hexagonal GaTe, nanosheet, layer number N = 1 by PBE+D3(BJ) => cleavage energy 0.31 J/m2
ZrTi2SnS8 (space group P2), nanosheet, layer number N = 1 by rev-vdW-DF2 => cleavage energy 0.33 J/m2
MoSeTe (space group P-3m1), nanosheet, number of layers: 4 by vdW-DF-cx => cleavage energy 0.45 J/m2
I-Cu2WS4 (space group I-42m), sheet, 3 layers by LDA => cleavage energy 0.33 J/m2
SnCuO2 (space group P4mm), sheet, 1 layer by PBE+D3(BJ) => cleavage energy 0.36 J/m2
TiSnSe4 (space group P2/m), nanosheet, layer number N = 1 by LDA => cleavage energy 0.31 J/m2
Sb2OS2 (space group C2/m), nanosheet, number of layers: 2 by rev-vdW-DF2 => cleavage energy 0.43 J/m2
BiVSe4 (space group P2/m), sheet, 1 layer by PBE+D3(BJ) (remark: doubtful: the cell's symmetry or starting geometry may have kept it from a lower structure) => cleavage energy 0.53 J/m2